When LaPtN (space group P42/mmc, no. 131) is calculated with DFT (PBEsol), the bulk modulus B is 140 GPa.
When Ga2GeSe (space group I-42d, no. 122) is calculated with hybrid DFT (HSE06), the bulk modulus B is 58 GPa.
When Ca2Zn2S3Se (space group Pm, no. 6) is calculated with DFT (PBEsol), the bulk modulus B is 53 GPa.
We ran DFT (r2SCAN) on Cu2TlGaSe4 (space group I-4, no. 82) and found that its bulk modulus B is 61 GPa.
When ordered AlAs0.5Sb0.5 (space group R3m, no. 160) is calculated with PET-MAD-S 1.6 (machine-learned potential), the bulk modulus B is 58 GPa.
When ordered AlP0.6As0.4 (space group Imm2, no. 44) is calculated with PET-MAD-S 1.6+D3(BJ) (machine-learned potential), the bulk modulus B is 77 GPa.
When TiGaSi (space group Cmcm) is calculated with SevenNet-0 (machine-learned potential), the bulk modulus B is 123 GPa.
We ran hybrid DFT (HSE06) on LaAgMg5 (space group P4/mmm) and found that its bulk modulus B is 38 GPa.
We ran DFT (PBEsol) on Na3InI2Cl4 (space group P-1) and found that its bulk modulus B is 19 GPa.
We ran DFT (PBEsol) on MgZrPtAg (space group F-43m) and found that its bulk modulus B is 134 GPa.
When ordered In0.5Al1.5Ru (space group P4/mmm, no. 123) is calculated with hybrid DFT (HSE06), the bulk modulus B is 135 GPa.
When HfGa7 (space group Fm-3m, no. 225) is calculated with DFT (PBEsol), the bulk modulus B is 82 GPa.
When MgHgZnSSe2 (space group Cc) is calculated with PET-OMat-S+D3(BJ) (machine-learned potential), the bulk modulus B is 55 GPa.
When Hf2TaSn (space group Ama2, no. 40) is calculated with PET-OMat-S (machine-learned potential), the bulk modulus B is 120 GPa.
When MgNb2Rh3 (space group P4/mmm, no. 123) is calculated with hybrid DFT (HSE06), the bulk modulus B is 178 GPa.
When CuCNTe (space group P63mc, no. 186) is calculated with PET-OMat-S (machine-learned potential), the bulk modulus B is 35 GPa.
When MnRuNiAl (space group F-43m) is calculated with AM05, the bulk modulus B is 203 GPa.
When Sr3Y2Ag2O5Se2 (space group I4/mmm, no. 139) is calculated with SevenNet-l3i5 (machine-learned potential), the bulk modulus B is 72 GPa.
We ran SevenNet-l3i5 (machine-learned potential) on BaIn2SnO6 (space group R3, no. 146) and found that its bulk modulus B is 116 GPa.
We ran PET-MAD-S 1.6 (machine-learned potential) on BaSrAg2P2 (space group P-3m1, no. 164) and found that its bulk modulus B is 56 GPa.
We ran SevenNet-0 (machine-learned potential) on Ga4PN2Sb (space group Pm) (remark: doubtful: it relaxed to a cell whose proportions differ from the given one's by over 8%) and found that its bulk modulus B is 53 GPa.
When Ag2CuSnS4 (space group Fmm2, no. 42) is calculated with DFT (r2SCAN), the bulk modulus B is 66 GPa.
We ran SevenNet-l3i5 (machine-learned potential) on Sr3In4O9 (space group R32, no. 155) and found that its bulk modulus B is 112 GPa.
When Sc3Pb (space group P63/mmc, no. 194) is calculated with hybrid DFT (HSE06), the bulk modulus B is 67 GPa.